Calculated properties

According to rev-vdW-DF2//r2SCAN+rVV10, the reaction O-MoCl4* + iPrOH → O-MoCl3(OiPr)* + HCl (co-reactant's ligand exchange; following O-H* + MoCl5 → O-MoCl4* + HCl; the grafted Mo is bonded to one O of the surface) on α-cristobalite SiO2(101) with 4.9 single silanols per nm² (1.63 nm² cell) (remark: r2SCAN+rVV10 missed its lab check on barriers) has an activation barrier relative to the adsorbed state of 0.77 eV, an ETS − E(separated reactants) of -0.34 eV, an Ea,rev (from adsorbed products) of 0.01 eV and a max(Ej − Ei) over all states i and later states j of the reaction path, including the desorbed state of 1.16 eV.
At the r2SCAN+rVV10 level, the CoSi2(111)/Pca2_1-HfO2(111)/CoSi2(111) junction in short circuit with Si termination of both electrodes (6 cation planes in the film, lattice mismatch taken up by straining the CaF2-type CoSi2, sharp-interface monodomain model, polarization relative to the cubic fluorite parent) (remark: the same calculation in HSE06 missed its lab check; the electrode is strained by up to 5.3%) shows a conduction-band offset from the electrode Fermi level (P away from the interface) of 1.78 eV, an electron SBH at the interface on the head side of the polarization vector of 2.07 eV, a hole Schottky barrier height with polarization pointing away from the interface of 3.19 eV and an EF − EV at the interface that the polarisation points towards of 2.90 eV.
According to HSE06 ΔSCF on r2SCAN+rVV10 geometries, a C atom (bonded to H, O and 2 C) of intact adsorbed iPrOH on clean m-ZrO2(-111) (adsorbate coverage of 0.75 per nm²) (remark: not checked against measurements) has a core-level C 1s binding-energy shift (relative to C bonded to H, O and 2 C in gaseous iPrOH) of -0.43 eV.
According to ωB97M-V/SMD//B3LYP-D4, Si–N bond cleavage by aqueous OH⁻ in the silicon nitride cluster model SiF3-N(SiH3)2 (with 3 extra explicit water molecules and 1 M etchant, via an associative route) (remark: this method missed its lab check; no saddle was found, so a constrained structure stands in for it; in ωB97M-V/SMD it lies below a neighboring minimum, so is no barrier from that side) has a ΔG at 25 °C from the separated reactants to the first transition state (Si–O bond formation with hydrogen transfer) of 32.3 kJ/mol.
At the rev-vdW-DF2 level, Ta3Si (P42/n) shows a formation energy of -0.41 eV per atom. In the lab, Ta3Si (P42/n) shows a formation enthalpy of -37 kcal/mol (298 K).
According to LDA, wurtzite Al0.67Sc0.33N with Lu on 8.33% of the cation sites (stress-free, one quasi-random Al28Sc16Lu4N48 cell) (remark: the same calculation in r2SCAN+rVV10 missed its lab check) has a kt2 (electromechanical coupling) of 29.9 %.
At the PBEsol on r2SCAN+rVV10 geometries level, a free-standing wurtzite (P6_3mc) AlN(10-10) slab with 4 cation layers (without adsorbed species) (remark: not checked against measurements) shows a surface energy γ (mean of both faces) of 2.35 J m-2, a formation energy E_f with respect to bulk wurtzite (P63mc) of 565.7 meV per cation and a magnitude of the vacuum-level offset between the two faces of 0.01 eV.
At the LDA on PBEsol geometries level, randomly placed Al atoms on Ti sites in Ti3Al (P63/mmc) (6.2 per 100 lattice sites, or 8% of the Ti sites) shows a Fermi-level DOS per atom of 0.75 states/(eV atom).
According to r2SCAN-D4//ωB97X-D3(BJ), the gas-phase dissociative ionization e⁻ + cod → C8H11⁺ (SMILES [CH]1/C=C\CC/C=C\C1) + H + 2 e⁻ (parent molecule: 1,5-cyclooctadiene) has a thermodynamic threshold (T = 0 K) of 10.13 eV.
According to r2SCAN + T-matrix and Boltzmann transport, Li_Zn in wurtzite zinc(II) oxide (P63mc) (q = -1, defect density 1×10²⁰ cm⁻³, without phonon-carrier scattering) (remark: this method missed its lab check on dopants that give free carriers; the defect's scattering is probably a little low) has a 300 K lattice thermal conductivity k⊥c of 38.0 W/(m K) and a κph(300 K) along c of 41.7 W/(m K).
At the r2SCAN molecular dynamics level, a recoiling N atom in Si3N4 (β-Si3N4 structure, on a threefold axis, bonded to 3 Si, 182-atom cell at 0 K, kicked along [-0.01 0.26 -0.26 -1], 64° from pointing at a bonded neighbour, on a line that passes 1.5 Å from the N atom 2.4 Å ahead) (remark: not checked against measurements; from the kinematics of one head-on collision with a free atom) shows a kinematic threshold energy Eth of incident H ions for any lasting lattice damage of 65.5 eV, a kinematic threshold energy Eth of incident He ions for any lasting lattice damage of 23.7 eV, a kinematic threshold energy Eth of incident B ions for any lasting lattice damage of 16.7 eV, a kinematic threshold energy Eth of incident F ions for any lasting lattice damage of 16.8 eV, a kinematic threshold energy Eth of incident Ar ions for any lasting lattice damage of 21.3 eV and a kinematic threshold energy Eth of incident As ions for any lasting lattice damage of 30.9 eV.
According to PBE0-D3(BJ)/SMD//B3LYP-D4, the reaction of the WO3 model cluster WO2(OH)-OWO2OH with two molecules of HF in water that breaks the W–O bond (3 extra explicit H2O, [preassociated etchant] = 1 M, via initial coordination of the entering group to the metal) (remark: this method missed its lab check; rough, as its top isn't a saddle; the metal has fewer neighbors than in many solids, so may react far more easily than its film; the metal may hold too few waters; ωB97M-V's barriers on metals are below measured ones; forms with a further bridge, which can be much lower, were left out) has an overall free-energy barrier ΔG‡ (25 °C, largest climb from the reactants or any earlier minimum) of 50.8 kJ/mol and a lg(k/s⁻¹) per bond from Eyring theory at 25 °C and c(preassociated etchant) = 1 mol/L of 3.9.